First-principles data

Nb4MnGaSi2 in I4/mcm by r2SCAN meta-GGA -> bulk modulus 179 GPa
tetragonal AlFeLi2O4 in I-4 by r²SCAN+U -> bulk modulus 96 GPa
monoclinic BaIrTe6Zr2 in C2/m by r2SCAN meta-GGA -> bulk modulus 27 GPa
orthorhombic Ga3O12Sc2Y3 in Ibca by r2SCAN meta-GGA -> bulk modulus 162 GPa
monoclinic AgBi2O6P in P2_1 by r²SCAN+rVV10 -> bulk modulus 78 GPa
tetragonal Cu4LaP2 in P4_2/mnm by DFT-LDA -> bulk modulus 139 GPa
Ca3B2N4 in R-3m by r2SCAN meta-GGA -> bulk modulus 93 GPa
Ca3Ag4ZnAs4S12 in R3 by r2SCAN meta-GGA -> bulk modulus 25 GPa
KTiIO6 in P312 by r²SCAN+rVV10 -> bulk modulus 61 GPa
tetragonal LiPTc in P4/nmm by GGA-PBEsol -> bulk modulus 89 GPa
orthorhombic GeLa3Se2 in Immm by r2SCAN meta-GGA -> bulk modulus 66 GPa
trigonal AlGeTe in P3m1 by r²SCAN+rVV10 -> bulk modulus 42 GPa